First-principles data

Co3Si in Cmcm, (001) surface by PBEsol → specific surface energy 2.87 J m-2
orthorhombic Fe3BO6 (0 1 1) surface in #62 by r2SCAN+U → specific surface energy 1.37 J m-2
orthorhombic ordered Mg0.5Zn0.5Se (3 2 0) surface in #33 by r2SCAN → specific surface energy 0.44 J m-2
rhombohedral Y2Mn3Ge (01-15) surface in #166 by r2SCAN → specific surface energy 1.24 J m-2
tetragonal Ni8Sn (3 0 1) surface in #139 by PBEsol → specific surface energy 1.94 J m-2
orthorhombic Sc2SbSe (0 0 1) surface in #59 by r2SCAN → specific surface energy 0.75 J m-2
GaSn4Sb in P63mc, (10-10) surface by r2SCAN+rVV10 → specific surface energy 0.64 J m-2
Zn2Co3AlS8 in P-43m, (210) surface, no spin by r2SCAN (remark: may be polar) → specific surface energy 1.08 J m-2
Rb2SCl4 in I4/mmm, (213) surface by r2SCAN+rVV10 → specific surface energy 0.19 J m-2
monoclinic Ag2TeO3 (silver tellurite) in #14, (1 1 0) facet by r2SCAN → specific surface energy 0.31 J m-2
MnIrB in P-62m, (20-21) surface by r2SCAN → specific surface energy 2.07 J m-2
monoclinic BiTaCl8 (1 0 0) surface in #15 by r2SCAN+rVV10 → specific surface energy 0.03 J m-2